DFT results

1. F-43m InSb containing 4.5×10²⁰ cm⁻³ of Mg_In defects (3.12% of In sites), periodic array of neutral dopants, at the undoped r2SCAN+rVV10 lattice, site symmetry -43m: DFT-r2SCAN (remark: not checked against measurements) average bond length around Mg 2.781 Å, displacement of the Mg atom from its ideal lattice site 0.00 Å, mean NN distance dNN of the replaced atom (undoped host) 2.824 Å